tetragonal SrPdAl₃ [I4mm], +2.25% shear strain between [001] and [110]; PET-OMat-S (machine-learned potential); energy relative to the unstrained cell: 1.199 meV/atom; shear stress: 0.822 GPa
Ru5Si [Cmmm]; r²SCAN; formation energy: 0.00 eV/atom
monoclinic TaB₂F₈ [C2/m]; HSE06+D3(BJ); lowest optical phonon at the zone centre (negative if imaginary): 56.72 cm⁻¹
tetragonal zirconium monosulfide (ZrS) [P4/nmm], +1.6% biaxial strain in the (110) plane; r²SCAN; lattice constant a: 3.620 Å; lattice constant c: 5.643 Å; density: 5.537 g/cm³; mean distance to the nearest neighbour: 2.613 Å; shortest distance from Zr to its first shell of neighbours: 2.613 Å; longest distance from Zr to its first shell of neighbours: 2.941 Å [observed: unstrained ZrS (tetragonal, P4/nmm): a = 3.55, c = 6.31 Å]
β-cobalt aluminide, +1% biaxial strain in the (111) plane; r²SCAN; lowest optical phonon at the zone centre (negative if imaginary): 331.8 cm⁻¹
rhombohedral cesium hexafluoroiodate(V) (CsIF₆) [R-3m]; r²SCAN; formation energy: -2.04 eV/atom
tetragonal sodium azide (NaN₃) [I4/mcm]; LDA; theoretical smallest direct gap: 3.595 eV
tetragonal Fr₂K₂OI₂ [I4/mmm]; optPBE-vdW; volume: 42.2 Å³/atom
rhombohedral BeZn₄S₃Te₂ [R3m], +2% biaxial strain in the (10-10) plane; N12-SX; theoretical smallest direct gap: 1.229 eV
orthorhombic Pb₂Sn₂SSe₃ [Pmm2]; MACE-MPA-0 (machine-learned potential); volume: 28.4 Å³/atom
rhombohedral tungsten ditelluride (WTe₂) [R3m]; rev-vdW-DF2; density: 9.406 g/cm³; mean distance to the nearest neighbour: 2.743 Å; lattice constant a: 3.556 Å; lattice constant c: 21.24 Å; mean distance from the Te site to its 3 nearest neighbours: 2.743 Å [observed: WTe2 (orthorhombic, Pmn21): density = 9.44 g/cm³]
orthorhombic Ca₂Zn₂In [Immm]; PBEsol; formation energy: -0.35 eV/atom
WO2 [Fm-3m], +1% biaxial strain in the (001) plane; MS-B86bl; density of states within about 0.2 eV of the Fermi level: 1.463 states/eV per atom; mean Fermi velocity: 1.923 10⁵ m/s; energy relative to the unstrained cell: 0.901 meV/atom; mean in-plane stress, positive in tension: 2.178 GPa
rhombohedral sodium hexafluorobismuthate (NaBiF₆) [R-3]; PBEsol; bulk modulus: 7 GPa
InGa3Te2S2 [P3m1], at 1.5 GPa; HSE06+D3(BJ); theoretical band gap: 0.69 eV
rhombohedral Mg₂NH [R-3m]; r²SCAN (remark: without LO-TO splitting); highest zone-center phonon: 843 cm-1
Ca2LaTaO6 [C2/m]; MACE-MPA-0 (machine-learned potential) (remark: without LO-TO splitting); highest zone-center phonon: 733 cm-1
monoclinic La₂Zn₃Hg₃Si₂ [C2]; SevenNet-0 (machine-learned potential); transverse speed of sound in a polycrystal: 1.312 km/s; elastic Debye temperature: 158.0 K
BaGaAl [P4/nmm]; MACE-MPA-0 (machine-learned potential); volume: 28.6 Å³/atom
monoclinic Cu₃In₂AlO₆ [C2/m]; PET-OMat-S (machine-learned potential); bulk modulus: 136 GPa
rhombohedral In₂Al₂P₃Sb [R3m]; PET-OMat-S (machine-learned potential) (remark: without LO-TO splitting); highest zone-center phonon: 418 cm-1
monoclinic TiW₂NbC₂ [Pm]; TM (remark: doubtful: it includes the strain energy of another functional's geometry); formation energy: -0.45 eV/atom
monoclinic IrPtRh₂ [P2/m]; RPA@r²SCAN; energy of mixing from IrRh and PtRh in the R-3m structure: 32.74 meV/atom
MnCuAl [P4/nmm]; LDA (VWN); density of states within about 0.2 eV of the Fermi level: 0.650 states/eV per atom